DFT results

clean β-Ga2O3(010) slab, Ga atom (in C4H10Ga; bonded to 2 C, and to 2 O of the surface) of reacted GaEt3 (split into C4H10Ga (on O) and C2H5 (on Ga)), surface concentration Γ = 0.73 nm⁻² | r2SCAN ΔSCF on r2SCAN+rVV10 geometries (remark: its lab check passed, but had no case like this; the surface is metastable, as it has a lower form; other products may be lower) | binding energy offset of the gallium 2p3/2 photoemission peak from the substrate's own peak -0.23 eV | initial-state contribution to the substrate-referenced gallium 2p3/2 binding-energy shift 0.14 eV | core-hole screening contribution to the Ga 2p3/2 BE shift relative to the substrate signal -0.37 eV